La2YInN in P4/mmm by r2SCAN+rVV10 -> R(450 nm) 43 %, R(550 nm) 52 %, R(633 nm) 53 %, R(650 nm) 54 %
SrCu2Sn in R-3m by r2SCAN -> R(450 nm) 40 %, R(550 nm) 58 %, R(633 nm) 64 %, R(650 nm) 65 %
CoIrTe6 in R-3 by r2SCAN -> R(450 nm) 57 %, R(550 nm) 61 %, R(633 nm) 59 %, R(650 nm) 58 %
HoNi2Si2 in I4/mmm by r2SCAN -> R(450 nm) 38 %, R(550 nm) 40 %, R(633 nm) 49 %, R(650 nm) 51 %
LaMg9Pd2 in I4_1/amd by r2SCAN -> R(450 nm) 57 %, R(550 nm) 68 %, R(633 nm) 71 %, R(650 nm) 72 %
Pd8AgSb2 in Immm by r2SCAN -> R(450 nm) 55 %, R(550 nm) 61 %, R(633 nm) 63 %, R(650 nm) 64 %
Sr2Pd6SiB in R-3m by r2SCAN -> R(450 nm) 47 %, R(550 nm) 54 %, R(633 nm) 48 %, R(650 nm) 46 %
Li3Sn2 in P2_1/m by r2SCAN -> R(450 nm) 58 %, R(550 nm) 62 %, R(633 nm) 61 %, R(650 nm) 61 %
Y2NbRh5Zn2 in P4/mbm by r2SCAN -> R(450 nm) 45 %, R(550 nm) 54 %, R(633 nm) 58 %, R(650 nm) 58 %
BaCuIn3 in I4mm by r2SCAN -> R(450 nm) 55 %, R(550 nm) 52 %, R(633 nm) 58 %, R(650 nm) 59 %
Zr6O in P-31m by r2SCAN -> R(450 nm) 57 %, R(550 nm) 58 %, R(633 nm) 60 %, R(650 nm) 60 %
Y8NiTe4Se3 in R-3m by r2SCAN+rVV10 -> R(450 nm) 25 %, R(550 nm) 21 %, R(633 nm) 30 %, R(650 nm) 33 %
silver by r2SCAN -> R(450 nm) 95 %, R(550 nm) 97 %, R(633 nm) 97 %, R(650 nm) 97 %
SrMg2ZnSi in I4mm by r2SCAN -> R(450 nm) 51 %, R(550 nm) 60 %, R(633 nm) 59 %, R(650 nm) 59 %
YZrPd6 in P4/mmm by r2SCAN -> R(450 nm) 62 %, R(550 nm) 61 %, R(633 nm) 57 %, R(650 nm) 56 %
Tl3Se2S in Immm by r2SCAN+rVV10 -> R(450 nm) 54 %, R(550 nm) 51 %, R(633 nm) 43 %, R(650 nm) 40 %
La2Ir2Si2B in C2/m by r2SCAN -> R(450 nm) 44 %, R(550 nm) 43 %, R(633 nm) 44 %, R(650 nm) 44 %
Y2As in Cmcm by r2SCAN+rVV10 -> R(450 nm) 30 %, R(550 nm) 39 %, R(633 nm) 42 %, R(650 nm) 43 %
La4Pd12Si in Im-3m by r2SCAN -> R(450 nm) 48 %, R(550 nm) 47 %, R(633 nm) 43 %, R(650 nm) 43 %
ZrPt9Sn2 in P4/mmm by r2SCAN -> R(450 nm) 60 %, R(550 nm) 61 %, R(633 nm) 60 %, R(650 nm) 58 %
YCuGe in P63/mmc by r2SCAN -> R(450 nm) 36 %, R(550 nm) 49 %, R(633 nm) 60 %, R(650 nm) 61 %
PaRuB4 in Cmmm by r2SCAN -> R(450 nm) 45 %, R(550 nm) 45 %, R(633 nm) 46 %, R(650 nm) 46 %
U2Os2Zn in Immm by r2SCAN -> R(450 nm) 55 %, R(550 nm) 55 %, R(633 nm) 56 %, R(650 nm) 56 %
CuAgGa2 in R3m by r2SCAN -> R(450 nm) 74 %, R(550 nm) 76 %, R(633 nm) 76 %, R(650 nm) 76 %
Pd6Si2B in P-62m by r2SCAN -> R(450 nm) 55 %, R(550 nm) 47 %, R(633 nm) 45 %, R(650 nm) 45 %
InRh4Te8 in F-43m by r2SCAN+rVV10 -> R(450 nm) 43 %, R(550 nm) 45 %, R(633 nm) 42 %, R(650 nm) 41 %
DyCd3 in Cmcm by r2SCAN -> R(450 nm) 52 %, R(550 nm) 60 %, R(633 nm) 62 %, R(650 nm) 63 %
Mg2Ni3Al in P6_3/mmc by r2SCAN -> R(450 nm) 44 %, R(550 nm) 57 %, R(633 nm) 65 %, R(650 nm) 66 %
MgMnPt2 in P4/mmm by r2SCAN -> R(450 nm) 49 %, R(550 nm) 54 %, R(633 nm) 57 %, R(650 nm) 58 %
Ba5Sn3 in I4/mcm by r2SCAN -> R(450 nm) 38 %, R(550 nm) 45 %, R(633 nm) 46 %, R(650 nm) 46 %
Ag3GaAl in Cmcm by r2SCAN -> R(450 nm) 71 %, R(550 nm) 72 %, R(633 nm) 75 %, R(650 nm) 75 %
CsCl-type LiAg in Pm-3m by r2SCAN -> R(450 nm) 87 %, R(550 nm) 90 %, R(633 nm) 90 %, R(650 nm) 90 %